Calculated properties

Compound	Symmetry	System	Functional	Remark	Result
fluorinated (-111) surface of monoclinic HfO₂, carrying 18.3 F per nm², after 4.6 exchanges per nm², each of an O for 2 F	-	one impact of a neutral 50 eV Ar atom, incident along the normal, aimed at a point 0.1 Å from the highest Hf atom, on a line that passes 1.35 Å from F 1.2 Å above the top and 1.67 Å from F 1.0 Å above the top, slab at 0 K	RPBE on r2SCAN geometries	not checked against measurements; a longer run might end differently; one trajectory, not a mean	lasting energy change (of the relaxed slab and whatever left it, at rest, over the untouched slab and the free projectile) 4.31 eV
diffusion of the interstitial C along the coincidence interface of tetragonal MoSi2(110) with N-terminated WC-type TaN(0001)	-	matched at 4:9 surface cells, rotated by 0.1°, TaN strained by 2.8% and 2.5%	RPBE	the same calculation in r2SCAN missed its lab check; an idealized interface; metastable, as the host can rebuild around the defect; some host atoms leave their sites in the lowest form	segregation energy from the same defect in bulk MoSi2 (negative if bound) -2.90 eV
a-TiO₂	-	reaction Ti-O + CH3OH → Ti-OCH3 + H-O of one molecule with one Ti-O bond, at one 1.95 Å bond picked as typical, with the attacked Ti bonded to 6 O, and the leaving O to 3 Ti at angles of 107° and 135° to the bond	r2SCAN+rVV10	a learned potential made the glass; other bonds change too	zero-point correction to the energy of the molecule beside the bond before it reacts (relative to the free gas and the empty glass) 0.18 eV
theta-Al2O3	C2/m	K migration by the interstitial mechanism, path: the lowest for long-range travel along one line, charge +1	HSE06 hybrid DFT	not checked against measurements	lowest principal value of the saddle's elastic dipole less the ground state's orientation average (positive if it expands the crystal) -23.8 eV; middle principal value of the saddle's elastic dipole less the ground state's orientation average (positive if it expands the crystal) 8.0 eV; highest principal value of the saddle's elastic dipole less the ground state's orientation average (positive if it expands the crystal) 17.1 eV
beta-Si3N4	P63/m	Al on Si's site next to O on N's site, on the N site with 3 Si neighbours at a mean 1.73 Å, net spin 0 μB at charge 0 and 1 μB at charge -1	HSE06 hybrid DFT	one charge is never the lowest (negative U); one vibration describes it poorly; such values missed their lab check	Huang Rhys factor (charge 0, from the geometry of charge -1) 50; effective phonon energy (charge 0, along the 0/-1 configuration coordinate) 67 meV; effective phonon energy (charge -1, along the 0/-1 configuration coordinate) 38 meV; emission width at 0 K (hole capture at charge -1) 0.57 eV
SiO₂/strained-Si₀.₅Ge₀.₅(001) (in-plane lattice constant of Si)	-	O atom (bonded to 2 Si at 1.61 Å with an angle of 148°; 3.3 Å from the defect's centre; 0.8 Å into the amorphous SiO2 from the interface) at a Si dangling bond (backed by two Si and one Ge, a model of the Pb1 centre) (charge 0; spin moment 1 μB; 1.0 Å into the Si0.5Ge0.5 from the interface) in a stack	HSE06 ΔSCF	atoms' shifts narrowly missed their lab check; one small model of the interface; the alloy is an ordered stand-in; the mean of any spin-split line	core-level O 1s binding-energy shift (relative to the same atom without the defect) -0.05 eV
Si(100)-(2×1) with the dangling bond of every dimer atom saturated by one Cl	-	surface Si atom (bonded to Cl and 2 Si, and to C of the adsorbate; 1.9 Å below the adsorbate-free surface's top heavy atom; one of 2 alike) beside reacted CH2 (inserted into a surface Si-Si bond), coverage 0.85 per nm²	HSE06 ΔSCF on r2SCAN+rVV10 geometries	other products may be lower	core-level Si 2p3/2 binding energy (from the vacuum level of the adsorbate-free surface, calibrated to one measured line) 106.03 eV; core-level Si 2p3/2 binding-energy shift (relative to the substrate's own line) 0.96 eV
interstitial hydrogen near the interface between amorphous SiO₂ and monolayer MoS₂	-	0.4 Å into the monolayer MoS2 from interface 2, bonded to 1 O at charge +1, bonded to 1 S at charge -1	TASK	one site in one model; one charge is only metastable; includes a wider rearrangement of the stack; the same calculation in HSE06 missed its lab check	transition level above valence band of monolayer MoS2 (+1/-1) 1.77 eV
Si₂H₆* → SiH₃SiH₂* + H* on the Si-terminated TaSi₂(10-12) surface with 7.9 CH₃/nm² preadsorbed	-	1.53 nm² cell	rev-vdW-DF2	the layer has a lower arrangement that the search missed; the layer rearranges into a higher form than its reference, and a lower one may exist; the barrier may be too low, as DFT didn't follow the whole path	Si-H distance in the transition state (breaking bond) 2.08 Å; magnitude of the transition state's imaginary frequency (rigid slab) 116 cm-1; net Bader charge on the adsorbate in the transition state -0.75 e; zero-point correction to the forward barrier -0.06 eV
gaseous Co(Me-amd)(SiH3)	-	Me-amd: N,N'-dimethylacetamidinate	ωB97M-V//ωB97X-D3(BJ)	-	ground-state spin multiplicity 4
wurtzite GaN	P63mc	Sn on Ga's site next to interstitial F, charge 0, Cs symmetry, local vibrational mode: the 2nd highest of 6, mostly of atoms other than the defect's F	r2SCAN meta-GGA	-	share of the mode's kinetic energy (on an N 2.30 Å from the defect's F) 0.45; share of the mode's kinetic energy (on an N 2.29 Å from the defect's F) 0.36; share of the mode's kinetic energy (on the defect's F) 0.08
amorphous In-Ga-Zn-O (In:Ga:Zn = 5:1:3)	-	Zn atom (neighbours O at 1.98, 2.00, 2.06 and 2.35 Å; H at 1.68 Å; nearest metal Zn at 2.65 Å; 1.68 Å from the defect) at interstitial H (charge -1; as H on metal; nearest metals Zn at 1.7 Å, In at 1.9 Å, Zn at 2.6 Å, In at 3.2 Å and In at 3.3 Å)	HSE06 ΔSCF on r2SCAN geometries	not checked against measurements; a learned potential made the glass; usually not the lowest form at this charge; includes a lasting rearrangement of the glass; without the cell's charged background, about 0.2 eV higher per unit of positive charge	core-level Zn 2p binding-energy shift (relative to its element's mean in the defect-free film) 0.17 eV
N at the Σ11 (332)[1-10] symmetric tilt grain boundary in fcc Cu	-	0.83 solute atoms per nm²	r2SCAN meta-GGA	this method missed its lab check	segregation energy from its most stable site in bulk Cu (negative if bound) (most stable site) -0.72 eV
hydroxylated rutile SnO₂ (110) surface with terminal and bridging OH densities of 4.7 and 4.7 nm⁻² respectively	-	reaction O-In(NMe2)2* + H2O → O-In(NMe2)(OH)* + HNMe2 (co-reactant's ligand exchange; following O-H* + In(NMe2)3 → O-In(NMe2)2* + HNMe2; the grafted In is bonded to one O and one OH of the surface), 1.29 nm² cell	r2SCAN+rVV10	sensitive to the slab's thickness; the starting fragment isn't quite the equation's	Bader charge of the reacting In atom at the transition state 1.85 e; Bader charge of the reacting N atom at the transition state -1.19 e; Bader charge of the reacting O atom at the transition state -1.23 e; Bader charge of the reacting H atom at the transition state 0.56 e
amorphous InGaZnO₄	-	H atom (neighbours Zn at 1.68 Å (which has 3 O), In at 1.98 Å (6 O); nearest O at 2.41 and 2.74 Å) at an O vacancy with one H 4.1 Å away (charge 0; as H on metal; the missing O was bonded to 2 In, 1 Ga and 1 Zn; the metals nearest to the vacant site are In at 1.9 Å, In at 2.1 Å, Zn at 2.2 Å, Ga at 3.3 Å and Ga at 3.4 Å)	r2SCAN meta-GGA	a learned potential made the glass; it may ionize in a larger cell; this form is never the stable one in HSE06	net s spin on the atom (in its PAW sphere) 0.004 electrons
all-amorphous HfO₂-on-Al₂O₃ stack	-	O atom (bonded to 1 Al at 1.74 Å and 2 Hf at 1.99 to 2.76 Å; 3.2 Å from the defect's centre; 1.3 Å into the amorphous Al2O3 from the interface) at an O vacancy (charge -2; 0.5 Å into the amorphous Al2O3 from the interface) in a stack	HSE06 ΔSCF	atoms' shifts narrowly missed their lab check; one small model of the interface	core-level O 1s binding-energy shift (relative to the mean line inside the amorphous Al2O3 without the defect) -1.13 eV
α-cristobalite SiO2(101) with 4.9 single silanols per nm²	-	surface O atom (bonded to H and Si, and to Zn of the adsorbate; donating an H bond to O; level with the adsorbate-free surface's top heavy atom) beside the adsorbed product of the step O-ZnMe* + O3 → O-Zn(OOOMe)* (earlier: ZnMe2 binds at O-H and loses Me as CH4), coverage 0.61 per nm²	HSE06 ΔSCF on r2SCAN+rVV10 geometries	its lab check passed, but had no case like this; the product may have lower forms	core-level O 1s binding energy (from the vacuum level of the adsorbate-free surface, calibrated to one measured line) 539.42 eV; core-level O 1s binding-energy shift (relative to the substrate's own line) 1.47 eV
(Zn, Si)-codoped Al₀.₆₇Sc₀.₃₃N in the rocksalt structure (2.08% and 2.08% of cation sites, respectively)	-	stress-free, one quasi-random Al30Sc16SiZnN48 cell	r2SCAN+rVV10	-	mean Bader charge of Al 2.52 e; mean Bader charge of Sc 1.89 e; mean Bader charge of Zn 1.16 e; mean Bader charge of Si 3.09 e; mean Bader charge of N -2.30 e
BN	F-43m, cubic	pair made of a beryllium dopant on a boron site and a carbon dopant on a nitrogen site, in its lowest form at each charge	HSE06 hybrid DFT	the pair may not be bound; not checked against measurements	transition level above the valence band top at a hydrostatic volume change of -1.5% (-1/-2) 3.301 eV; transition level above the valence band top at a hydrostatic volume change of +1.5% (-1/-2) 3.254 eV; transition level above the valence band top at -2% biaxial strain in the (001) plane in the most favourable orientation (-1/-2) 3.235 eV; transition level above the valence band top at +2% biaxial strain in the (001) plane in the most favourable orientation (-1/-2) 3.055 eV; transition level above the valence band top at -1% strain under uniaxial stress along [110] in the most favourable orientation (-1/-2) 3.263 eV; transition level above the valence band top at +1% strain under uniaxial stress along [110] in the most favourable orientation (-1/-2) 3.238 eV
ordered AlSb₀.₇₅As₀.₂₅	P-43m, cubic	iridium dopant on an aluminum site, an ordered alloy, with the pure elements as reservoirs	HSE06 hybrid DFT	a lower state may be missing; a hybrid suits this metal reservoir poorly; not checked against measurements	formation energy with Fermi level in mid gap 2.08 eV; most stable charge with Fermi level in mid gap 0.00 e; formation energy with Fermi level at valence band top (charge +1) 1.71 eV; formation energy with Fermi level at valence band top (charge 0) 2.08 eV
zinc-blende CdTe	F-43m, cubic	pair made of a phosphorus dopant on a tellurium site and a tellurium-site vacancy, charge +1, Cs symmetry, local vibrational mode: the 2nd highest of 4 found about its light atoms	r2SCAN meta-GGA	-	share of the mode's kinetic energy (on the defect's P) 0.88; share of the mode's kinetic energy (on a Cd 2.51 Å from the defect's P, the higher in share of 2 such) 0.06; share of the mode's kinetic energy (on a Cd 2.51 Å from the defect's P, the lower in share of 2 such) 0.06; angle of the motion from a ⟨110⟩ direction (for the defect's P) 0 degrees
interstitial hydrogen near the interface between SiO₂ and Si(111)	-	2.0 Å into the amorphous SiO2 from interface 1, bonded to 1 O at charge +1, bonded to 1 Si at charge -1, Fermi level at the VBM of Si, against H2 molecules	HSE06 hybrid DFT	one site in one model; not checked against measurements	formation energy (charge +1) 0.58 eV
4H-SiC	P6₃mc, hexagonal	pair made of a chlorine dopant on a carbon site and a vanadium dopant on a silicon site, on the quasi-cubic site of C and the quasi-cubic site of Si, net spin 2 μB at charge +2 and 3 μB at charge +1	r2SCAN meta-GGA	the spin is unsure; this method missed its lab check	transition level above valence band (+2/+1) 1.78 eV; transition level below conduction band (+2/+1) 0.82 eV
clean (001) face of TiSi₂ in the C54 structure	-	surface Ti atom (bonded to H and 8 Si, and to C of the adsorbate; level with the adsorbate-free surface's top heavy atom; one of 2 alike) beside intact adsorbed Ta(NMe2)5, coverage 0.64 per nm²	RPBE ΔSCF on r2SCAN+rVV10 geometries	its lab check passed, but had no case like this; the thin slab distorts; the surface is metastable, as it has a lower form; at best metastable, as a reacted form is lower	core-level Ti 2p3/2 binding-energy shift (relative to the substrate's own line) 0.43 eV
adsorbed Al(CH₃)₂Cl splitting into adsorbed Al(CH₃)Cl and adsorbed CH₃ on the Al-terminated (110) facet of Al₃Ta, precovered with 3.6 N(CH₃)₂ nm⁻²	-	1.4 nm² cell	r2SCAN+rVV10//rev-vdW-DF2	the same calculation in rev-vdW-DF2 missed its lab check on clean surfaces' barriers; the layer rearranges into a higher form than its reference, and a lower one may exist; the clean surface was searched harder than the layer; the clean surface's value is doubtful	energy of the transition state less that on the clean surface, both relative to the gas 0.97 eV
amorphous In-Ga mixed oxide with a molar In-to-Ga ratio of 1:1	-	In atom (with a share of the trapped electrons; neighbours O at 2.12, 2.14, 2.16, 2.18 and 2.20 Å; nearest metal Ga at 3.04 Å; 2.37 Å from the defect) at an O vacancy (charge 0; the missing O was bonded to 3 In and 1 Ga; nearest metals In at 1.7 Å, In at 2.0 Å, In at 2.4 Å, Ga at 2.4 Å and Ga at 3.4 Å)	r2SCAN ΔSCF	not checked against measurements; a learned potential made the glass	core-level In 3d binding-energy shift (relative to its element's mean in the defect-free film) -0.29 eV
a parallel bilayer of GaSe-type AlSe sliding from AbbA BccB to AbbA CaaC stacking	-	sites lettered from the bottom, anions in capitals	optB86b-vdW	not checked against measurements; sensitive to the choice of valence shells	interlayer binding energy 18.88 meV/Å²; sliding barrier 13.25 meV per unit cell; sliding barrier per area 1.088 meV/Å²; peak interlayer shear stress 252 MPa
clean hexagonal La₂O₃(0001)	-	ordered monolayer of the phosphonic acid C18H39O3P (R-PO(OH)2 → RPO3H* + H*, R = octadecyl, H* on a surface anion), 4.99 molecules per nm², 2 per cell	rev-vdW-DF2	not checked against measurements; protons moved, so the layer isn't quite the equation's product; includes a rearrangement of the surface	reaction energy per molecule (from the uncoated surface and the gas, negative if favourable) -3.58 eV; reaction energy per area (from the uncoated surface and the gas, negative if favourable) -17.9 eV/nm²
solid Fe(C6H6O)(CO)3 (C6H6O has SMILES C=c1ccoc1=C)	-	molecular crystal, space group P2/c, 4 formula units per primitive cell	PBE0-D4//rev-vdW-DF2	the same calculation in rev-vdW-DF2 missed its lab check on differences between like compounds	static sublimation energy (no vibrations) 73.6 kJ/mol; sublimation enthalpy at 298 K 68.3 kJ/mol; D4 dispersion part of the static sublimation energy 76.5 kJ/mol
one Br atom on free-standing monolayer 1H-WSe2 with two Se vacancies, one in each face and as close as they can be	-	at the transition state for passing through	r2SCAN+rVV10	bonds of the sheet break open; new bonds form within the sheet; an electronic state is unsure	net spin moment 1 μB
InGaAs2	-	recoiling Ga atom, CuAu-ordered zinc blende structure, bonded to 4 As, 144-atom cell at 0 K, kicked about 3° off [100], 51° from pointing at a bonded neighbour, on a line that passes 1.9 Å from the As atom 4.5 Å ahead, one trajectory after a recoil of 17.2 eV	PBEsol on r2SCAN geometries	not checked against measurements	energy stored in the relaxed damage 4.07 eV
SiH₂I₂ + SnCl₄ → SiHClI₂ + SnHCl₃ ligand-exchange transition state in the gas phase	-	singlet path	ωB97X-D3(BJ)	-	magnitude of the imaginary frequency 110 cm-1; Si-Sn distance (additional bond between the two reactants) 3.17 Å; Si-Sn Mayer bond order (additional bond between the two reactants) 0.14; total Hirshfeld charge on the first reactant's atoms -0.04 e